{"compound": "monoclinic GaAlPBi", "space_group": "Pm", "method": "PET-OMat-S (machine-learned potential)", "cell volume per atom [Å3/atom]": 27}
{"compound": "Ga6AsSb5", "space_group": "Cm", "system": "+0.5% biaxial strain in the (001) plane", "method": "DFT (r2SCAN)", "longest Ga–neighbour distance in the first coordination sphere [Å]": 2.682, "strain component in the direction normal to (001) [%]": -0.246}
{"compound": "TiGe2O6", "space_group": "C2", "system": "-3% uniaxial strain along [001]", "method": "DFT (PBEsol)", "remark": "doubtful", "directionally averaged hole effective mass (harmonic mean) [m0]": 3.422}
{"compound": "monoclinic SnGeSi", "space_group": "Cm", "system": "+0.8% biaxial strain in the (001) plane", "method": "GFN1-xTB (tight binding)", "cell volume per atom [Å3/atom]": 26}
{"compound": "orthorhombic CoAl7", "space_group": "Pmmm", "method": "DFT (LDA)", "DOS within ~0.2 eV of E_F [states/eV per atom]": 0.363}
{"compound": "Bi3AlO6", "space_group": "R3", "method": "PBE+D3(BJ)", "calculated energy gap [eV]": 2.3}
{"compound": "orthorhombic W2MoO9", "space_group": "Cmmm", "method": "DFT (PBE)", "remark": "without LO-TO splitting", "highest optical phonon frequency at Γ [cm-1]": 973}
{"compound": "orthorhombic TiMo", "space_group": "Cmmm", "system": "+2% uniaxial strain along [001]", "method": "MACE-MPA-0 (machine-learned potential)", "elastic strain energy [meV per atom]": 3.415, "uniaxial stress (+ tensile, − compressive) [GPa]": 3.418}